Computed values

With DFT (PBEsol), we obtain for B_i defect in an MIM stack, Ru(0001)/a-HfO2/Ru(0001) (N = 10.5×10¹³ cm⁻², 1.5 Å from the electrode's outermost plane at interface 1) (remark: one site in one model; only its sign was checked against measurements) a shift of the electron barrier (positive if the effective work function rises) of -0.16 eV.